Calculations on an O vacancy near the monoclinic-HfO₂(001)/amorphous-SiO₂ interface (1.5 Å inside the m-HfO₂ layer, measured from interface 1) with HISS (remark: one site in one model; a metastable level in HSE06; the defect moves or rebonds away from this site; its rebonding leaves an atom further out short of a bond; the same calculation in HSE06 missed its lab check) yield a (+1/0) charge transition level above the VBM of monoclinic HfO₂ of 4.55 eV and a (0/-1) charge transition level above the VBM of monoclinic HfO₂ of 6.40 eV.
With RPBE//rev-vdW-DF2, we obtain for the reaction Ru(C6H6)(chd)* → Ru(C6H6)* + chd* on Ru(10-15) precovered with 1.2 chd per nm² (1.69 nm² cell, chd: 1,3-cyclohexadiene) (remark: an adsorbate's ring lies on the surface, and has nearly left its metal; DFT didn't follow the whole path) a reaction barrier measured from the adsorbed reactant of 0.26 eV.